DFT results

formula; case; functional; remark; result
(-111) surface of monoclinic HfO2, originally clean, then F-substituted (O replaced by 2 F, 5.3 per nm²); recoil ejection of HfF4 from the surface, kick away from the surface along its normal, on HfF4 as a whole incl. bridging ligands, 3 Hf-O, 1 Hf-F and 4 F-Hf anchoring bonds, Hf 1.86 Å below the topmost atom, 1.31 nm² cell, 0 K; RPBE on r2SCAN geometries; not checked against measurements; frozen-atom removal energy (to take neutral HfF4 far away with every atom frozen) 12.44 eV
amorphous In-Zn oxide (In:Zn = 5:1); "O atom (bonded to 3 In and 1 Zn; 2.79 Å from the defect) at an O vacancy holding two H (charge 0; as two H on metals; the missing O was bonded to 3 In; nearest metals In at 2.0 Å, In at 2.1 Å, In at 2.2 Å, In at 3.3 Å and Zn at 3.3 Å)"; r²SCAN; "such values missed their lab check; a learned potential made the glass"; "quadrupole coupling C_Q of ¹⁷O 2.85 MHz; field-gradient asymmetry η 0.21"
Ge(100)-(2×1), with one OH and one H on each dimer, and every OH on the same side of the row, after replacing 1.6 OH per nm² by Cl; 1.28 nm² cell; r2SCAN+rVV10; this method missed its lab check on level shifts; shift of the vacuum level from the unmodified surface (against the potential deep in the slab) 0.59 eV
α-Al2O3; Si_Al-C_O pair, charge +2, spin 1/2, about C1 symmetry, nucleus: Al with 5 O at 1.84 to 1.98 Å and 1 C at 2.09 Å, 2.09 Å from the atom with the most spin; DD-PBE0 on HSE06 geometries; -; "quadrupole coupling eQVzz/h of ²⁷Al -3.51 MHz; net spin on the atom (in its Voronoi cell) 0.028 electrons"
baddeleyite (ZrO2); point defect Tc_Zr, charge -3, spin 1, about C1 symmetry, nucleus: Zr with 7 O at 2.13 to 2.30 Å and 1 Tc at 2.71 Å, 2.71 Å from the atom with the most spin; DD-PBE0 on HSE06 geometries; "hardly checked against measurements for such a metal; this charge is never the stable one; the ground state is unsure; the isotropic part lacks core polarization"; axial ⁹¹Zr hyperfine coupling b (A∥ = a + 2b) 1.61 MHz
an O vacancy with added 2 F near the interface of monoclinic HfO2(001) on amorphous SiO2; 1.5 Å into the monoclinic HfO2 from interface 1; r²SCAN; "one site in one model; a lower state of another sort isn't counted; not checked against measurements"; "passivation reaction energy (negative if exothermic) exchanging atoms with F2 molecules (Fermi level at mid-gap of monoclinic HfO2) -9.87 eV; passivation reaction energy (negative if exothermic) from 2 HF, releasing H2 (Fermi level at mid-gap of monoclinic HfO2) -4.24 eV"
a-InGaZnO (In:Ga:Zn = 4:1:1); "O atom (bonded to 1 In, 1 Ga and 1 Zn; 3.35 Å from the defect) at an O vacancy holding one H (charge +1; as H on metal; the missing O was bonded to 3 In and 1 Zn; nearest metals In at 2.2 Å, In at 2.3 Å, Zn at 2.5 Å, In at 2.6 Å and Ga at 3.3 Å)"; LAK on r2SCAN geometries; "such values missed their lab check; a learned potential made the glass"; quadrupole coupling C_Q of ¹⁷O 4.24 MHz
uncovered GaAs (110) crystal face; "etch step *Ga + *AsH2 + HF(g) → *Ga-F + AsH3(g) (HF turning AsH2 into AsH3; once the site has reacted with 2 HF), in-plane cell area of 1.35 nm²"; HSE06-D3(BJ)//r2SCAN+rVV10; its k-points omit Γ, so the gap may be too wide; "calculated gap of the thin slab with its surface states (before the step) 2.08 eV; highest occupied level of the slab (before the step, relative to vacuum) -6.09 eV; lowest unoccupied level of the slab (before the step, relative to vacuum) -4.00 eV; calculated gap of the thin slab with its surface states (at the transition state) 2.11 eV; calculated gap of the thin slab with its surface states (after the step, with any gaseous product gone) 2.07 eV; highest occupied level of the slab (after the step, with any gaseous product gone, relative to vacuum) -6.18 eV"
interstitial oxygen in amorphous indium gallium oxide (In:Ga = 2:1); relative to (1/2)O2 with E_F at the CB minimum, site whose relaxed q = 0 state is a peroxy group, bonds in Å: first O to Ga 1.92 and In 2.18, second O to In 2.15 and 2.26; DD-PBE0; "a learned potential made the glass; not checked against measurements, and a related check on crystals missed; a single hole may be bound too weakly; one site in one model"; formation energy (charge -1) 0.22 eV
amorphous In-Ga-Zn oxide (In:Ga:Zn = 1:4:1); "O atom (bonded to 2 In and 2 Ga; 3.73 Å from the defect) at interstitial H (charge -1; as H on metal; nearest metals Ga at 1.7 Å, Ga at 1.8 Å, Ga at 2.6 Å, Zn at 2.7 Å and In at 3.1 Å)"; r²SCAN; "such values missed their lab check; a learned potential made the glass; usually not the lowest form at this charge"; "quadrupole coupling C_Q of ¹⁷O -2.81 MHz; field-gradient asymmetry η 0.76"
a-InGaZnO (In:Ga:Zn = 1:3:6); "O atom (bonded to 2 Ga and 1 Zn; 3.94 Å from the defect) at interstitial H (charge +1; as a hydroxyl; nearest metals Ga at 2.4 Å, Ga at 2.5 Å, Zn at 2.6 Å, Zn at 2.7 Å and Ga at 2.9 Å)"; r²SCAN; "not checked against measurements; a learned potential made the glass; without the cell's charged background, about 0.2 eV higher per unit of positive charge; with the core hole its sign may differ"; "initial-state O 1s binding-energy shift (relative to its element's mean in the defect-free film) 0.24 eV; initial-state O 1s binding-energy shift (relative to the same atom without the defect) 0.39 eV"
a shorted capacitor of tetragonal (P4mm) KNbO3 (001) between Ru-ended RuAl(001) electrodes; 16 cation planes thick, ending in NbO2 below and KO above, CsCl-type RuAl strained to fit the film, abrupt single-domain model, polarized away from the top interface, planes counted from the interface that the polarization points away from; r2SCAN+rVV10; "not checked against measurements; the electrode is strained by up to 5.8%"; "out-of-plane polar cation-anion offset in cation plane 13 0.08 Å; out-of-plane polar cation-anion offset in cation plane 14 0.12 Å; out-of-plane polar cation-anion offset in cation plane 15 0.06 Å; out-of-plane polar cation-anion offset in cation plane 16 0.15 Å"